crystal & space group & case & method & remark & result \\
\hline
(101) surface of α-cristobalite SiO₂ with 4.9 Q³ silanols/nm² & - & band of the Ta-O stretch of OH bonded to Ta (the lower in wavenumber of 2 such; one mode per cell) at the reacting site before the step Ta-O-H* + HfCl4 → Ta-O-HfCl3* + HCl (earlier: TaCl5 binds at O-H and loses Cl as HCl, then H2O replaces the grafted group's Cl with OH, releasing HCl (four times)), 1.6 nm² supercell & rev-vdW-DF2 & not checked against measurements & infrared intensity I_⊥ (per cell, field perpendicular to the surface plane) 18 km/mol \\
a single Co adatom on Ta(110) with Sb in a quarter of its top layer & - & - & r²SCAN+rVV10 & the adatom is metastable, as it's lower once it enters or rearranges the surface; the adatom is partly embedded, or the surface buckles under it; functionals disagree on its spin; the added element's arrangement is assumed & nearest Ta neighbor distance at the minimum-energy binding site 2.35 angstrom; perpendicular height over the clean surface's highest atom, in the most favorable site 0.83 angstrom; Bader charge at the most stable site -0.60 e; absolute Hirshfeld spin moment of the adatom at its most stable site 1.37 Bohr magnetons \\
monoclinic zirconium dioxide & P2₁/c & complex formed by tantalum at the zirconium position and the oxygen self-interstitial (Ta_Zr–Oᵢ), charge 0, spin 1/2, about C1 symmetry, nucleus: Ta with 7 O at 1.94 to 2.31 Å, part of the defect, 3.73 Å from the atom with the most spin & hybrid DFT (HSE06) & transition-metal guests' couplings missed their lab check; this charge is never the stable one; the PAW potential made test molecules' isotropic parts too large; the isotropic part lacks core polarization; in a test radical the isotropic part was over 25% off the all-electron value & tantalum-181 hyperfine A-tensor principal value closest to zero -0.28 MHz; ¹⁸¹Ta hyperfine matrix eigenvalue with the middle absolute value -0.67 MHz; tantalum-181 principal hyperfine parameter of greatest magnitude -1.09 MHz \\
amorphous phase of In-Ga-Zn-O with 1:1:2 cation stoichiometry & - & O atom (bonded to 2 In and 2 Zn at 2.01 to 2.28 Å), no defects, quench #8 & r²SCAN with semicore states & such values missed their lab check; a learned potential made the glass & ¹⁷O NMR quadrupolar coupling parameter C_Q -4.41 MHz \\
wurtzite ZnO with Be on 8.33% of the cation sites & - & (0001) film at +3% biaxial strain, one quasi-random Zn44Be4O48 cell, uniform polarization reversal through the layered hexagonal structure & DFT-PBEsol & the same calculation in r2SCAN+rVV10 missed its lab check; real films switch at far lower fields & ideal coercive field from the steepest point of the switching energy profile, forward 18.4 MV/cm; homogeneous-switching coercive field from the path's steepest slope, backward 18.3 MV/cm \\
bare C54-TiSi2(001) & - & O atom (bonded to C and Ti; one of 2 alike) of intact adsorbed Ti(OiPr)4, coverage 0.64 per nm² & r²SCAN+rVV10 & the thin slab distorts; the surface is metastable, as it has a lower form & d_O-C 1.40 angstrom; d_O-Ti 1.85 angstrom; z − z(top heavy atom of the adsorbate-free surface) 3.3 angstrom \\
non-crystalline In-Zn oxide of metal composition In:Zn = 1:1 & - & In atom (bonded to 5 O; 3.85 Å from the defect) at an O vacancy holding one H (charge -1; as H on metal; the missing O was bonded to 1 In and 2 Zn; nearest metals Zn at 1.8 Å, In at 2.4 Å, Zn at 2.4 Å, In at 3.4 Å and Zn at 3.7 Å) & DFT (r2SCAN) & not checked against measurements; a learned potential made the glass; it may ionize in a larger cell; metals trap two of the electrons, and in HSE06 such forms are almost never as stable as charge +1; without the cell's charged background, about 0.2 eV higher per unit of positive charge; with the core hole its sign may differ & In 1s XPS binding energy shift (initial-state approximation) referenced to the mean of all In sites in the defect-free film 0.02 eV; change in the atom's initial-state In 1s binding energy on introducing the defect 0.11 eV \\
bare amorphous Al2O3 & - & one impact of a neutral 25 eV Ar atom, incident along the normal, aimed at a point 0.1 Å from the middle of the widest gap between the top atoms, on a line that passes 0.60 Å from O 1.6 Å below the top and 1.78 Å from Al 1.7 Å below the top, slab at 0 K, depths below the host's highest atom, negative above it & r²SCAN molecular dynamics & the total energy wasn't well conserved; one trajectory, not a mean; a learned potential made the glass & total kinetic energy of the slab atoms after 1.2 fs 0.00 eV; total kinetic energy of the slab atoms after 7.1 fs 0.00 eV; total kinetic energy of the slab atoms after 13.1 fs 0.07 eV; total kinetic energy of the slab atoms after 19.6 fs 2.52 eV; total kinetic energy of the slab atoms after 21.2 fs 4.15 eV; total kinetic energy of the slab atoms after 29.7 fs 9.85 eV \\
HZO (HfZrO₄) & Pc & complex formed by magnesium at the hafnium position and scandium at the hafnium position (Mg_Hf–Sc_Hf), atomically ordered alloy, global-minimum geometry for each charge state q & DD-r²SCAN & the pair may not be bound; not checked against measurements & relaxation volume for q = -3, E_F at the VBM 4.5 Å3; relaxation volume for q = -3, E_F at the CBM -2.0 Å3; strain derivative of the defect formation energy, dE_f/dε, for biaxial tension in the (001) plane, q = -3, E_F at the VBM -43 meV/%; linear coefficient of E_f(ε) for uniaxial stress in the [100] direction, ε > 0 in tension, charge state -3, ε_F at the VBM 49 meV/% \\
reaction Ni(CH2CHCH2)(Cp)* → Ni(CH2CHCH)(Cp)* + H* on Ni/Si-terminated NiSi(111) precovered with 2.6 N(CH3)2 per nm² & - & 1.16 nm² surface supercell & harmonic transition-state theory on r²SCAN+rVV10//rev-vdW-DF2 & the same calculation in rev-vdW-DF2 missed its lab check on clean surfaces' barriers; the layer rearranges into a higher form than its reference, and a lower one may exist; the barrier may be too low, as DFT didn't follow the whole path; any barrier to entering the layer is left out; may be too fast, as any rise to the separated fragments isn't counted & log₁₀ of the reaction probability per gas-surface collision at 300 °C, without blocking by the layer -2.8 \\
chlorine interstitial (Cl_i) in a-In-Ga-Zn-O with In:Ga:Zn = 1:1:4 & - & site mean & r²SCAN + transition-state theory & a learned potential made the glass; not checked against measurements; a lower hop is often missed; one hop doesn't show how mobile it is & log10 of the Cl jump frequency per second via the lowest-barrier path, q = -1, at 100 °C -8.2; log10 of the Cl jump frequency per second via the lowest-barrier path, q = -1, at 250 °C -2.4; log10 of the Cl jump frequency per second via the lowest-barrier path, q = -1, at 400 °C 0.8 \\
a-Y₂O₃ & - & reaction Y-O + NH3 → Y-NH2 + H-O of one molecule with one Y-O bond, a 2.33-Å bond chosen so that the product is low in energy, with 7 O on the attacked Y and 4 Y on the leaving O at 103°, 132° and 139° to the bond & r²SCAN+rVV10 & not checked against measurements; a learned potential made the glass; other bonds change too; the search is unsure in glasses with a metal; includes a lasting rearrangement of the glass & encounter complex energy relative to the infinitely separated molecule and glass 0.16 eV \\
periclase (magnesia) & - & rhodium at the magnesium position (Rh_Mg), ground-state structure at each charge state q & hybrid DFT (HSE06) & the supercell may bias an open shell's anisotropy; not checked against measurements & minimum dE_f/dε over defect orientations for biaxial tensile strain in the (001) plane, charge state 0 -93 meV/%; maximum dE_f/dε over defect orientations for biaxial tensile strain in the (001) plane, charge state 0 31 meV/%; rate of change of the formation energy with uniaxial-stress tensile strain along [110], q = 0, lowest value over orientations -45 meV/%; highest slope of formation energy vs. tensile strain among defect orientations, uniaxial stress along [110], charge 0 15 meV/% \\
amorphous phase of In-Ga-Zn-O with 2:1:1 cation stoichiometry & - & In atom (bonded to 5 O; to 4 O without the defect; 3.86 Å from the defect) at an O vacancy holding one H (charge +1; as H on metal; the missing O was bonded to 3 In; nearest metals In at 1.9 Å, In at 2.1 Å, In at 2.3 Å, In at 3.1 Å and Ga at 3.3 Å) & DFT (r2SCAN) & such values missed their lab check, which had only other elements; a learned potential made the glass & ¹¹⁵In nuclear quadrupole coupling constant (C_Q) 139 MHz; electric-field-gradient (EFG) asymmetry η 0.56 \\
HCOOH* → COOH* + H* on acac-precovered Rh(211) (1.7 acac/nm²) & - & 1.78 nm² cell, acac: acetylacetonate & harmonic transition-state theory on r²SCAN+rVV10//rev-vdW-DF2 & the same calculation in rev-vdW-DF2 missed its lab check on clean surfaces' barriers; any barrier to entering the layer is left out; no saddle, as the path falls straight to the products; the slab's lower magnetic state isn't used & log₁₀ of the reaction probability per gas-surface collision at 300 °C, without blocking by the layer 0.0 \\
Cu diffusion along the coincidence interface of Ru(0001) with N-terminated TiN(111) & - & matched at 16:13 surface cells, rotated by 13.9°, TiN strained by 0.3% and 0.3% & RPBE & the same calculation in r2SCAN missed its lab check; an idealized interface & energy penalty for substitutional occupancy by Cu relative to its most stable state there 0.00 eV \\
amorphous In₂O₃ & - & O atom (bonded to 3 In; 2.72 Å from the defect) at interstitial H (charge +1; as a hydroxyl; nearest metals In at 2.6 Å, In at 2.7 Å, In at 2.8 Å, In at 2.9 Å and In at 2.9 Å) & DFT (r2SCAN) & not checked against measurements; a learned potential made the glass; without the cell's charged background, about 0.2 eV higher per unit of positive charge; with the core hole its sign may differ & O 1s XPS binding energy shift (initial-state approximation) referenced to the mean of all O sites in the defect-free film -0.34 eV; change in the atom's initial-state O 1s binding energy on introducing the defect -0.10 eV \\
the reaction H2* → 2 H* on Mo(321) precovered with 2.4 acac per nm² & - & 1.67 nm² cell, acac: acetylacetonate & RPBE//rev-vdW-DF2 & the clean surface's cell may differ in width & ΔΔE_TS (covered − clean, each vs. gas phase) 0.19 eV \\
N_1 on Ir(110) & - & - & transition-state theory on PBEsol & the same calculation in r2SCAN+rVV10 missed its lab check on barriers & hopping rate per path in the second easiest direction at 25 °C 4.7e-08 s⁻¹; hopping rate per path in the second easiest direction at 100 °C 0.00057 s⁻¹; hopping rate per path in the second easiest direction at 250 °C 26 s⁻¹; hopping rate per path in the second easiest direction at 400 °C 10000 s⁻¹ \\
amorphous Al2O3 on β-Ga2O3(-201) & - & Ga atom (bonded to 5 O at 1.90 to 2.04 Å; 2.2 Å from the defect's centre; 2.3 Å into the β-Ga2O3 from the interface) at an O vacancy (charge +2; 0.8 Å into the β-Ga2O3 from the interface) in a stack & PBEsol ΔSCF on HSE06 geometries & atoms' shifts narrowly missed their lab check; one small model of the interface; the glass has partly ordered; includes a wider rearrangement of the stack & XPS binding-energy shift of Ga 2p from the same atom's defect-free value 0.84 eV; initial-state component of the Ga 2p CLS vs. the same atom in the defect-free cell 0.90 eV; final-state (screening) contribution to the Ga 2p binding energy shift relative to the same atom in the defect-free structure -0.06 eV \\
cubic Al₃GaP₄ & P4̄3m & nickel at the gallium position (Ni_Ga), chemically ordered alloy & DFT (r2SCAN) & - & shortest Ni–P separation, defect charge 0 2.28 angstrom; off-centre displacement of the Ni atom at charge 0 0.01 angstrom; shortest Ni–P separation, defect charge -1 2.27 angstrom; off-centre displacement of the Ni atom at charge -1 0.13 angstrom; shortest Ni–P separation, defect charge -2 2.26 angstrom; off-centre displacement of the Ni atom at charge -2 0.02 angstrom \\
amorphous phase of In-Ga-Zn-O with 3:1:2 cation stoichiometry & - & O atom (of a hydroxyl; neighbours Ga at 1.92 Å (which has 4 O), In at 2.24 Å (5 O), In at 2.27 Å (6 O); H at 1.041 Å; 1.04 Å from the defect) at interstitial H (charge -1; as a hydroxyl; nearest metals Ga at 2.3 Å, Zn at 2.5 Å, In at 2.6 Å, In at 2.8 Å and Zn at 2.8 Å) & LAK ΔSCF on r²SCAN geometries & a learned potential made the glass; it may ionize in a larger cell; metals trap two of the electrons, and in HSE06 such forms are almost never as stable as charge +1; without the cell's charged background, about 0.2 eV higher per unit of positive charge & ΔBE(O 1s) relative to the O mean in the defect-free film 1.14 eV \\
dissociation of adsorbed SiN(CH₃)₂ into adsorbed N(CH₃)₂ and Si on Co/Si-terminated CoSi₂(110) & - & - & harmonic transition-state theory on RPBE//rev-vdW-DF2 & - & log10 k_fwd (s⁻¹) at 200 °C -3.3; log10 k_fwd (s⁻¹) at 300 °C -0.7; log10 k_fwd (s⁻¹) at 400 °C 1.1; log₁₀(k_−1/s⁻¹), reverse step, per site with θ = 1 for each reacting adsorbate, T = 300 °C 5.2 \\
bare Cu(100) & - & O atom (bonded to H, and to 4 Cu of the surface) of intact adsorbed OH, coverage 0.99 per nm² & r²SCAN ΔSCF on r²SCAN+rVV10 geometries & - & O 1s core-level binding energy relative to E_F (calibrated against one experimental peak) 531.40 eV \\